Computed values

K2CuGa3Se6 (C2/c), on the r2SCAN+rVV10 structure by HLE17 → calculated smallest direct band-gap energy E_g,dir 1.82 eV